DFT results

| formula | space group | theory | m_h* (harmonic average over directions) [mₑ] |
|---|---|---|---|
| Li2CsSeCl | I4mm | LAK | 2.505 |
| SnTlAlHgBr4 | Cm | DFT (PBEsol) | 0.450 |